Calculated properties

Calculations on a vacant O site with NH introduced, near the interface of amorphous SiO2 on amorphous InGaZnO4 (0.3 Å into the amorphous SiO2 from interface 1) with r2SCAN (remark: one site in one model; a metastable level in HSE06; the passivant doesn't stay bonded at the defect; includes a wider rearrangement of the stack; the same calculation in HSE06 missed its lab check) yield a transition level above valence band of amorphous InGaZnO4 (+2/+1) of 0.78 eV. Calculations on In on Hf's site near the interface of amorphous HfO2 on amorphous InGaZnO4 (0.4 Å into the amorphous HfO2 from interface 1, at a site bonded to 6 O) with HSE06 (remark: one site in one model; includes a wider rearrangement of the stack; involves a charge at which the stack's own anions bond to each other; not converged with the cell's size; this method missed its lab check) yield a transition level above valence band of amorphous InGaZnO4 (+1/-1) of 1.57 eV, a transition level below conduction band of amorphous InGaZnO4 (+1/-1) of 1.06 eV, a transition level above valence band of amorphous HfO2 (+1/-1) of 1.29 eV and a transition level below conduction band of amorphous HfO2 (+1/-1) of 4.26 eV. With HSE06, we obtain for nitrogen on the oxygen site near the interface of a-Al2O3 on a-InGaZnO4 (0.6 Å into the amorphous InGaZnO4 from interface 2) (remark: one site in one model; the glass itself may hold the carrier; includes a wider rearrangement of the stack; an unsure charge correction; its depth differs with its charge; this method missed its lab check) a transition level above valence band of amorphous InGaZnO4 (+5/+1) of 1.73 eV.